We ran scalar-relativistic r2SCAN on an isolated system of one neutral rhenium atom and one neutral iridium atom (lowest-energy state found, classical scattering from the repulsive branch, as a function of c.m. collision energy) (remark: not checked against measurements) and found that its momentum-transfer cross section (at 100 eV) is 5.16 Å², its momentum-transfer cross section (at 300 eV) is 3.58 Å², its momentum-transfer cross section (at 1000 eV) is 2.19 Å² and its momentum-transfer cross section (at 3000 eV) is 1.30 Å².